DFT results

formula; case; method; distance from the B atom to its nearest neighbour, Te (charge +3) [Å]; distance from the B atom to its nearest neighbour, Te (charge +1) [Å]
rhombohedral Bi2Te3; B_i defect; r²SCAN+rVV10; 2.29; 2.30